The band of the C-C stretch of CH bonded to two C and W (mixed with the bend of CH bonded to two C and W; the higher in wavenumber of 2 such; 2 modes per cell) at the reacting site after the step RuCp2 → Ru(C5H5)* + C5H5* on bare W(110) (1.1 nm² cell) was studied in PBEsol (remark: not checked against measurements; the product may have lower forms), where its per-cell infrared absorption intensity for light polarized normal to the surface equals 0.1 km/mol.

Within ωB97X-D3(BJ), an intermediate of the gas-phase ligand exchange PtF6 + SiCl4 → PtClF5 + SiCl3F (triplet, whose only reacting bonds are the old Pt-F and the new Si-F) is found to have a Si-F bond distance (bond that forms during the reaction) of 1.66 Å and a Mayer bond order for the silicon–fluorine bond established in the course of the reaction of 0.87.

One H2 molecule in amorphous ZrSiO4 (at one cell's bottleneck, in a ring of 3 Zr, 2 Si and 5 O atoms, centred 1.6 Å from the nearest atom of the undisturbed glass, closest contact H to O 1.98 Å, at the transition state) was studied in r2SCAN+rVV10 (remark: a learned potential made the glass; bonds of the glass change), where its net molecular charge (Bader) equals -0.02 e, its intramolecular bond distance equals 0.736 Å, its max. atomic displ. (host atoms) equals 1.06 Å, its strain energy E_strain of the host glass equals 0.26 eV and its residual strain energy E_strain after removing the gas equals 0.05 eV.

Within TASK, an N vacancy near the Si3N4/polar-GaN interfaces (6.0 Å deep in GaN from interface 2, the N-polar (000-1) face of GaN in contact with Si3N4, 4-fold Ga coordinated) (remark: one site in one model; a metastable level in HSE06; the same calculation in HSE06 missed its lab check) is found to have a (+3/+2) charge transition level above the VBM of GaN of 0.00 eV.

Substitutional Ga on the P site at the P-core 30° Shockley partial in indium(III) phosphide in F-43m (Burgers vector 1/6⟨112⟩, line along ⟨110⟩, glide plane (111), core structure: glide set, with its core atoms paired along the line, one defect per 16.7 Å of line) was studied in r²SCAN (remark: this method missed its lab check in Si), where its defect–dislocation binding energy at E_F = E_V + 0.49 eV, positive for attraction equals 1.30 eV and its defect–dislocation binding energy at E_F = E_V + 0.99 eV, positive for attraction equals 1.20 eV.

Within HSE06+D3(BJ), S on O's site near the interface of amorphous HfO2 on monolayer MoS2 (5.5 Å into the amorphous HfO2 from interface 2, at a site bonded to 3 Hf) (remark: one site in one model; not converged with the cell's size; its depth differs with its charge; this method missed its lab check) is found to have a thermodynamic charge-state transition energy (+2/0) measured from the valence band top of amorphous HfO2 of 2.65 eV and a separation between the amorphous HfO2 conduction-band edge and the +2/0 trap level, E_C − E_t of 2.90 eV.

The etch step (*N)2SiF2 + HF(g) + H2O(g) → (*N)SiF3 + *NH + H2O(g) (HF breaking the Si-N back bond, with H2O as the proton's relay; once the site has reacted with 1 HF) on amorphous Si3N4 surface terminated with 4.3 NH2 and 4.3 NH per nm² (central Si with r(Si–F) = 1.59, 1.61 Å and r(Si–N) = 1.73, 1.75 Å before reaction, scissile bond 1.73 Å, A_cell = 1.16 nm²) was studied in RPBE//r2SCAN+rVV10 (remark: r2SCAN+rVV10 missed its lab check on barriers; a proton is already shared or passed in the adsorbed state; its edge-sharing tetrahedra may be unusually reactive; one patch of a glass that a learned potential made; one site of one small amorphous model; the surface is metastable, as it has a lower form), where its activation barrier relative to the adsorbed reactants equals 1.58 eV.

Within RPBE on r2SCAN geometries, La on Ti's site in TiSi2 in Cmcm (rich limits set by the pure elements or spontaneous vacancies, ignoring other compounds) (remark: not checked against measurements) is found to have a dissolution energy of La from bulk La (Ti-rich) of 2.76 eV and a dissolution energy of La from bulk La (Si-rich) of 1.39 eV.

An O atom (neighbours Ga at 1.82 Å (which has 4 O), Ga at 1.89 Å (4 O), In at 2.12 Å (6 O); 2.58 Å from the defect) at interstitial H (charge -1; as H on metal; nearest metals Ga at 1.7 Å, Zn at 1.7 Å, Zn at 2.7 Å, Ga at 3.3 Å and Ga at 3.3 Å) in amorphous InGaZnO4 was studied in r²SCAN (remark: not checked against measurements; a learned potential made the glass; usually not the lowest form at this charge; includes a lasting rearrangement of the glass; without the cell's charged background, about 0.2 eV higher per unit of positive charge; with the core hole its sign may differ), where its initial-state oxygen 1s core-electron binding energy minus its mean value in the film without defects equals -0.34 eV and its O 1s binding energy shift in the initial-state approximation, relative to the same atom without the defect equals -0.43 eV.

A Bi(Se) center in AsGeSe in Pnna was studied in r2SCAN+rVV10 with HSE06 band edges (remark: spin-orbit coupling matters here, and is left out; this method missed its lab check), where its (+/0) charge transition level above the VBM equals 0.71 eV, its (+/0) charge transition level below the CBM equals 1.56 eV, its (0/-) charge transition level above the VBM equals 1.47 eV and its (0/-) charge transition level below the CBM equals 0.80 eV.

Within RPBE on rescaled rev-vdW-DF2 geometries, inward diffusion of B at the Si-terminated NbSi2(10-12) surface (1.0 B atoms/nm², from its most stable site up to 2.15 Å deep to that 2.15 to 4.3 Å deep) (remark: not checked against measurements; a lower minimum on the outer side makes the barrier from there higher; the saddle leads to a state with a displaced host atom; not the effective barrier, as the route passes a lower minimum that would trap the atom) is found to have a saddle-point energy relative to the initial site, ZPE not included of 1.54 eV.

Within r2SCAN+rVV10//rev-vdW-DF2, Mo(C6H6)2 on the (321) surface of molybdenum precovered with 6.6 CO species per nm² (supercell area of 1.67 nm²) (remark: the same calculation in rev-vdW-DF2 missed its lab check on clean surfaces; a bond is so stretched that an adsorbate may be little more than its pieces) is found to have a surface binding energy of the adsorbate, E_b (negative if bound) of -3.82 eV.

A N(O) center in hafnon (hafnium orthosilicate) (spin-polarized, total moment 1 μB at charge state +2 and 0 μB at charge state +1, not the lowest-energy structure but a metastable one at charge state +1) was studied in HISS (remark: one charge is never the lowest (negative U); the same atoms are lower as another defect), where its total mass-weighted distortion ΔQ (+2/+1) equals 2.28 amu^½ Å and its max. atomic displacement, +2/+1 equals 0.11 Å.

A top Hf atom (originally bonded to 6 F) carrying 4 NMe2 (the surface has 4 F fewer) on glassy HfOF2 (1.39 nm² supercell) was studied in r2SCAN+rVV10 (remark: one site of one small amorphous model), where its q_Bader(Hf) equals 2.57 e, its Q_Bader(ligands, total) equals -2.18 e, its outward displacement of the Hf atom equals 0.28 Å, its shortest surface bond of the Hf atom equals 1.99 Å and its number of remaining Hf–surface bonds equals 2.

An N atom (in C6H18N3Ti; bonded to 2 C and Ti; one of 2 alike) of the adsorbed product of the step Ti(NMe2)4 → Ti(NMe2)3* + NMe2* on bare Si(100) slab with p(2×2) dimer buckling (adsorbed at a surface density of 0.85 × 10¹⁴ per cm²) was studied in r2SCAN ΔSCF on r2SCAN+rVV10 geometries (remark: not checked against measurements; the product may have lower forms), where its N 1s BE shift (ref. N bonded to 2 C and Ti in TDMAT gas) equals 0.66 eV, its initial-state part of the N 1s shift (relative to N bonded to 2 C and Ti in gaseous Ti(NMe2)4) equals 2.32 eV and its final-state (screening) part of the N 1s shift (relative to N bonded to 2 C and Ti in gaseous Ti(NMe2)4) equals -1.66 eV.

Within harmonic transition-state theory on r2SCAN+rVV10//rev-vdW-DF2, the H2O + Cl → HCl + OH reaction with all species adsorbed on Si/Ti-terminated Ti5Si3(0001) (remark: the same calculation in rev-vdW-DF2 missed its lab check on barriers; run without spin, with rev-vdW-DF2's change with spin added; the program warned about an electronic state) is found to have a log10 of the site-normalized forward rate constant in s⁻¹ at unit coverages, 200 °C of -0.5, a log10 of the site-normalized forward rate constant in s⁻¹ at unit coverages, 300 °C of 1.8, a log10 of the site-normalized forward rate constant in s⁻¹ at unit coverages, 400 °C of 3.5 and a log10 of the reverse reaction rate per site in s⁻¹ at unit coverages and 300 °C of 9.1.